[r2SCAN] MnPtZn2 [I4/mmm, #139]: plasma energy = 4.68 eV, Fermi velocity vF (rms) = 7.04 ×10⁵ m/s, figure of merit ρ0λ = 16.6 ×10⁻¹⁶ Ω m², smallest intraband plasma frequency = 4.59 eV, ħω_p (max) = 4.88 eV, resistivity × MFP along the best axis = 15.1 ×10⁻¹⁶ Ω m²